Computed values

crystal; symmetry; theory; result
Y2NCl3; Pbcn; r2SCAN shifted to the HSE06 gap; "refractive index along the a axis at 589 nm 2.03; b-axis refractive index at 589 nm 2.03; c-axis refractive index at 589 nm 2.08"
La2Ag2As3; C2/m; r2SCAN shifted to the HSE06 gap; "index of refraction for 589 nm light polarized perpendicular to the bc-plane 3.58; b-axis refractive index at 589 nm 4.33; c-axis refractive index at 589 nm 4.63"
Sr2MgAs2; Ibam; r2SCAN+rVV10 shifted to the HSE06 gap; "refractive index along the a axis at 589 nm 3.15; b-axis refractive index at 589 nm 3.10; c-axis refractive index at 589 nm 3.30"
InAt; Cmcm; r2SCAN shifted to the HSE06 gap with spin–orbit coupling; "refractive index along the a axis at 589 nm 4.38; b-axis refractive index at 589 nm 4.42; c-axis refractive index at 589 nm 4.72"
KLiTlBi; R3m; r2SCAN+rVV10 shifted to the HSE06 gap; "n(E ⊥ c) at 589 nm 4.77; c-axis refractive index at 589 nm 3.69"
Ba2Ag2Te3; C2/m; r2SCAN+rVV10 shifted to the HSE06 gap; "589 nm refractive index along an indicatrix axis inclined at 20° to a 2.99; b-axis refractive index at 589 nm 3.15; refractive index at 589 nm at 51° to the c axis 3.17"
TlSrLaCuO5; P4mm; r2SCAN shifted to the HSE06 gap; "n(E ⊥ c) at 589 nm 2.57; c-axis refractive index at 589 nm 2.72"
CsEuBi; P4/nmm; r2SCAN+rVV10 shifted to the HSE06 gap; "n(E ⊥ c) at 589 nm 2.60; c-axis refractive index at 589 nm 2.67"
C20H10Cl2N2O2; P-1; r2SCAN+rVV10 shifted to the HSE06 gap; "589 nm refractive index along an indicatrix axis inclined at 29° to a 1.61; refractive index at 589 nm at 20° to the c axis 2.71; n(589 nm) at 37° from the b axis 3.05"
C12H15Cl3; P-1; r2SCAN+rVV10 shifted to the HSE06 gap; "n(589 nm) at 28° from the b axis 1.68; refractive index at 589 nm at 28° to the c axis 1.88; 589 nm refractive index along an indicatrix axis inclined at 29° to a 1.89"
Na4SnO4; Cmcm; r2SCAN shifted to the HSE06 gap; "refractive index along the a axis at 589 nm 1.71; b-axis refractive index at 589 nm 1.67; c-axis refractive index at 589 nm 1.69"
YInSe3; R3m; r2SCAN+rVV10 shifted to the HSE06 gap; "n(E ⊥ c) at 589 nm 2.77; c-axis refractive index at 589 nm 2.96"
C6H16N2O6P2Pb; C2/c; r2SCAN+rVV10 shifted to the HSE06 gap; "n(589 nm, E ⊥ ab) 1.70; b-axis refractive index at 589 nm 1.73; refractive index along the a axis at 589 nm 1.74"
YRuF6; R-3; r2SCAN shifted to the HSE06 gap; "n(E ⊥ c) at 589 nm 1.55; c-axis refractive index at 589 nm 1.57"
Ba4OI6; P63mc; r2SCAN+rVV10 shifted to the HSE06 gap; "n(E ⊥ c) at 589 nm 2.04; c-axis refractive index at 589 nm 2.05"
Ba3As4O; P21/c; r2SCAN+rVV10 shifted to the HSE06 gap; "refractive index n for 589 nm light polarised almost normal to the a–b plane 3.14; b-axis refractive index at 589 nm 3.21; 589 nm refractive index along an indicatrix axis inclined at 3° to a 4.00"
NaBeH3; P2_1/c; r2SCAN shifted to the HSE06 gap; "refractive index at 589 nm at 35° to the c axis 1.62; 589 nm refractive index along an indicatrix axis inclined at 12° to a 1.64; b-axis refractive index at 589 nm 1.67"
Na2SiN2; Pbcn; r2SCAN shifted to the HSE06 gap; "refractive index along the a axis at 589 nm 1.82; b-axis refractive index at 589 nm 1.88; c-axis refractive index at 589 nm 1.96"
Zn3PCl3; Pm; r2SCAN+rVV10 shifted to the HSE06 gap; "refractive index at 589 nm at 27° to the c axis 2.08; 589 nm refractive index along an indicatrix axis inclined at 26° to a 2.10; b-axis refractive index at 589 nm 2.13"
NiFeO(PO4); Pnma; r2SCAN+U shifted to the HSE06 gap; "refractive index along the a axis at 589 nm 2.07; b-axis refractive index at 589 nm 1.89; c-axis refractive index at 589 nm 1.92"
Sr3La2UN6; C2/m; r2SCAN shifted to the HSE06 gap; "n(589 nm, E ⊥ ab) 2.76; refractive index along the a axis at 589 nm 2.93; b-axis refractive index at 589 nm 2.94"
YBiO4; C2/c; r2SCAN shifted to the HSE06 gap; "b-axis refractive index at 589 nm 2.33; 589 nm refractive index along an indicatrix axis inclined at 54° to a 2.35; refractive index at 589 nm at 13° to the c axis 2.45"
Na4Sm3TmS8; R-3m; r2SCAN shifted to the HSE06 gap; "n(E ⊥ c) at 589 nm 2.39; c-axis refractive index at 589 nm 2.24"
SrMgBr4; P2/m; r2SCAN+rVV10 shifted to the HSE06 gap; "refractive index at 589 nm nearly normal to the bc plane 1.79; b-axis refractive index at 589 nm 1.83; refractive index at 589 nm at 7° to the c axis 1.84"